With HSEsol, we obtain for Cs2SbICl5 (P4/mmm) a computed E<sub>g</sub> of 0.8 eV.

With DFT (r2SCAN), we obtain for the chromium boride Cr<sub>5</sub>B (I-4m2) a computed E<sub>g</sub> of 0.0 eV.

Calculations on the Co-Bi compound Co<sub>3</sub>Bi (P-3) with r²SCAN+rVV10 yield a computed E<sub>g</sub> of 0.0 eV.

Calculations on Rb2GeF6 (I-42m) with DD-RSH-CAM with spin-orbit coupling yield a computed E<sub>g</sub> of 8.7 eV.

Calculations on the cesium rubidium oxide CsRbO (R-3m) with DFT (r2SCAN) yield a computed E<sub>g</sub> of 1.1 eV.

Calculations on Cu3AsP (P42/nmc) with r²SCAN+rVV10 yield a computed E<sub>g</sub> of 0.0 eV.

Calculations on Cs6MgTl6Sn6 (R-3) with DFT (r2SCAN) yield a computed E<sub>g</sub> of 1.0 eV.

Calculations on BaSrYTaO<sub>6</sub> (P4<sub>2</sub>/n) with DD-RSH-CAM with spin-orbit coupling yield a computed E<sub>g</sub> of 6.5 eV.

With r²SCANh, we obtain for Ba<sub>4</sub>Sm<sub>4</sub>Zn<sub>4</sub>Mn<sub>2</sub>Fe<sub>2</sub>O<sub>21</sub> (P-4m2) (remark: 4f levels left out) a computed E<sub>g</sub> of 1.6 eV.

With hybrid DFT (HSE06), we obtain for the lithium cadmium gallium telluride LiCd<sub>2</sub>GaTe<sub>4</sub> (I-42m) a computed E<sub>g</sub> of 2.2 eV.

Calculations on the cobalt rhodium silicide Co<sub>2</sub>RhSi (P4<sub>2</sub>/mnm) with DFT (r2SCAN) yield a computed E<sub>g</sub> of 0.0 eV.

Calculations on CaTiVCoCu (Imma) with DFT (r2SCAN) yield a computed E<sub>g</sub> of 0.0 eV.

Calculations on the tin sulfide Sn<sub>3</sub>S<sub>5</sub> (C2/m) with r²SCAN+rVV10 yield a computed E<sub>g</sub> of 1.0 eV.

Calculations on OsVO4 (I41md) with r²SCAN+U yield a computed E<sub>g</sub> of 0.2 eV.

With GW (G0W0 from r²SCAN), we obtain for cristobalite-like boron phosphate a computed E<sub>g</sub> of 11.3 eV.

Calculations on PdTaBO<sub>6</sub> (P2<sub>1</sub>/c) with DFT (r2SCAN) yield a computed E<sub>g</sub> of 0.7 eV.